Within DFT-r2SCAN, zirconium substituted for aluminum at the (112)[1-10] symmetrical tilt grain boundary in theta-CuAl2 (Al substitutional site, 1.1 Å off the boundary plane, 1 solute/0.83 nm²) (remark: not checked against measurements) is found to have an E_seg relative to a substitutional site in bulk CuAl2 (negative if bound) of -0.16 eV.